Calculated properties

We ran r²SCAN+rVV10 on InTiTe2 (P-3m1) and found that its bulk modulus is 40 GPa. When CsCl-type thallium(I) iodide is calculated with r²SCAN+rVV10, the bulk modulus is 24 GPa. Experimentally, TlI (Cmcm) has a bulk modulus of 17.1 GPa. We ran r2SCAN on CaRuPdGe2 (I-4m2) and found that its bulk modulus is 109 GPa. When Ir5Ga6 (Immm) is calculated with r2SCAN, the bulk modulus is 207 GPa. We ran r2SCAN on Mg2Pd (I4/mcm) and found that its bulk modulus is 67 GPa. We ran r2SCAN on C14 YMg2 (P6_3/mmc) and found that its bulk modulus is 45 GPa. We ran r2SCAN on Ti4Mn3Ru (Pmmm) and found that its bulk modulus is 109 GPa. We ran r2SCAN on HfRhIrPt (Pmmm) and found that its bulk modulus is 266 GPa. We ran r2SCAN on Ti3Ir2CuGaAl2 (Amm2) and found that its bulk modulus is 178 GPa. When RbFeCr2O8 (Pnma) is calculated with r²SCAN+U, the bulk modulus is 34 GPa. We ran r2SCAN on calcium tellurite (P2_1/c) and found that its bulk modulus is 29 GPa. When AlSnSbO6 (P-31c) is calculated with r2SCAN, the bulk modulus is 214 GPa. We ran r2SCAN on LaZnIn (P63mc) and found that its bulk modulus is 60 GPa. When Pd13B2 (P-1) is calculated with r2SCAN, the bulk modulus is 173 GPa. We ran r2SCAN on calcium selenate (Cmce) and found that its bulk modulus is 68 GPa. We ran r2SCAN on lithium strontium aluminum fluoride (P-31c) and found that its bulk modulus is 66 GPa. When LaSe2F (Pm) is calculated with r²SCAN+rVV10, the bulk modulus is 41 GPa. When CrTa3S6 (P6_322) is calculated with r2SCAN, the bulk modulus is 92 GPa. When Gd2OSeF2 (P6_3/m) is calculated with r2SCAN, the bulk modulus is 93 GPa. When BiSb2As (R3m) is calculated with r²SCAN+rVV10, the bulk modulus is 31 GPa. When Sc4Ag2ZnAl (R-3m) is calculated with r2SCAN, the bulk modulus is 85 GPa. When NiMnAsO6 (P-31c) is calculated with r²SCAN+U, the bulk modulus is 172 GPa. We ran r2SCAN on CrCoRuGe (F-43m) and found that its bulk modulus is 225 GPa. When Rh4Sn3P (Pm) is calculated with r2SCAN, the bulk modulus is 137 GPa. When C20H22N2NiO10S2 (P-1) is calculated with r²SCAN+rVV10, the bulk modulus is 21 GPa. When Nd2NCl3 (Pbcn) is calculated with r2SCAN, the bulk modulus is 56 GPa. When Ca2Pd2Ga (C2/c) is calculated with r2SCAN, the bulk modulus is 68 GPa. We ran r²SCAN+U on Cu2NiMn3O8 (R-3m) and found that its bulk modulus is 172 GPa. We ran r2SCAN on YHfPd6 (P4/mmm) and found that its bulk modulus is 162 GPa. When MgThN2 (Pnma) is calculated with r2SCAN, the bulk modulus is 157 GPa. When MnPd9Bi2 (P4/mmm) is calculated with r2SCAN, the bulk modulus is 148 GPa. When Sc4CoZn3 (P4/mmm) is calculated with r2SCAN, the bulk modulus is 86 GPa.